amorphous HfAl2O5, Co on Al's site, mean over sites by hybrid DFT (HSE06) (remark: this method missed its lab check; a learned potential made the glass; only 2 of 6 sites gave a value) → vertical (Franck–Condon) -1 → -2 transition level above the VBM 6.27 eV, vertical charge transition level below the CBM, charge -1 to -2 -0.33 eV
amorphous Zr2Al2O7, Al vacancy, mean over sites by hybrid DFT (HSE06) (remark: this method missed its lab check; a learned potential made the glass; only 3 of 6 sites gave a value) → vertical (Franck–Condon) -3 → -2 transition level above the VBM 0.61 eV, vertical charge transition level below the CBM, charge -3 to -2 4.61 eV
amorphous HfO₂, silicon at the oxygen position, mean across sites by hybrid DFT (HSE06) (remark: this method missed its lab check; a learned potential made the glass) → vertical (Franck–Condon) -2 → -1 transition level above the VBM 3.13 eV, vertical charge transition level below the CBM, charge -2 to -1 2.52 eV
amorphous Al2SiO5, Zn on Al's site, mean over sites by hybrid DFT (HSE06) (remark: this method missed its lab check; a learned potential made the glass; HSE06 spreads holes too much in silica; only 3 of 6 sites gave a value) → vertical (Franck–Condon) 0 → -1 transition level above the VBM 2.65 eV, vertical charge transition level below the CBM, charge 0 to -1 3.09 eV
amorphous Ga₂O₃, calcium at the gallium position, mean across sites by hybrid DFT (HSE06) (remark: this method missed its lab check; a learned potential made the glass) → vertical (Franck–Condon) 0 → -1 transition level above the VBM 2.67 eV, vertical charge transition level below the CBM, charge 0 to -1 1.06 eV
amorphous InGaZnO₄, oxygen-site vacancy, mean across sites by hybrid DFT (HSE06) (remark: this method missed its lab check; a learned potential made the glass) → vertical (Franck–Condon) 0 → +1 transition level above the VBM 0.92 eV, vertical charge transition level below the CBM, charge 0 to +1 1.78 eV
amorphous Al₂O₃, strontium at the aluminum position, mean across sites by hybrid DFT (HSE06) (remark: this method missed its lab check; a learned potential made the glass) → vertical (Franck–Condon) 0 → -1 transition level above the VBM 2.89 eV, vertical charge transition level below the CBM, charge 0 to -1 2.56 eV
amorphous Si2N2O, interstitial Au, mean over sites by hybrid DFT (HSE06) (remark: this method missed its lab check in oxides; a learned potential made the glass; only 2 of 6 sites gave a value) → vertical (Franck–Condon) +2 → +1 transition level above the VBM 0.56 eV, vertical charge transition level below the CBM, charge +2 to +1 3.95 eV
amorphous Ta₂O₅, lanthanum at the tantalum position, mean across sites by hybrid DFT (HSE06) (remark: this method missed its lab check; a learned potential made the glass; only 2 of 6 sites gave a value) → vertical (Franck–Condon) -2 → -1 transition level above the VBM 0.33 eV, vertical charge transition level below the CBM, charge -2 to -1 4.64 eV
amorphous Nb₂O₅, sulfur at the oxygen position, mean across sites by hybrid DFT (HSE06) (remark: this method missed its lab check; a learned potential made the glass) → vertical (Franck–Condon) +1 → +2 transition level above the VBM 0.60 eV, vertical charge transition level below the CBM, charge +1 to +2 3.73 eV, vertical (Franck–Condon) +1 → 0 transition level above the VBM 3.22 eV, vertical charge transition level below the CBM, charge +1 to 0 1.10 eV, vertical (Franck–Condon) 0 → +1 transition level above the VBM 0.79 eV, vertical charge transition level below the CBM, charge 0 to +1 3.52 eV
amorphous ZrO₂, antimony at the zirconium position, mean across sites by hybrid DFT (HSE06) (remark: this method missed its lab check; a learned potential made the glass; only 3 of 6 sites gave a value) → vertical (Franck–Condon) +1 → 0 transition level above the VBM 5.00 eV, vertical charge transition level below the CBM, charge +1 to 0 0.25 eV
amorphous Al3O3N, interstitial O, mean over sites by hybrid DFT (HSE06) (remark: this method missed its lab check in oxides; a learned potential made the glass; only 3 of 6 sites gave a value) → vertical (Franck–Condon) +1 → 0 transition level above the VBM 3.49 eV, vertical charge transition level below the CBM, charge +1 to 0 1.27 eV, vertical (Franck–Condon) 0 → +1 transition level above the VBM 0.30 eV, vertical charge transition level below the CBM, charge 0 to +1 4.43 eV, vertical (Franck–Condon) -1 → -2 transition level above the VBM 4.00 eV, vertical charge transition level below the CBM, charge -1 to -2 0.42 eV